Formula, Symmetry, Case, Method, Volume [Å³ per atom]
Pb8SeTe7, "C2/m, monoclinic", -, PET-MAD-S 1.6 (machine-learned potential), 34.4
SnSi7, P-43m, +0.5% biaxial strain in the (001) plane, GFN1-xTB (tight binding), 23.1